{"compound": "VNbTi2Si8", "space_group": "#25", "system": "Ge_Si center (site 1 of 8), 6.25% Ge", "method": "GGA-PBE", "DOS within ~0.4 eV of EF [states/eV per atom]": 0.453}
{"compound": "TiGeSi", "space_group": "#43", "system": "Ga_Si center, 1 in 12", "method": "LDA", "DOS within ~0.4 eV of EF [states/eV per atom]": 0.383}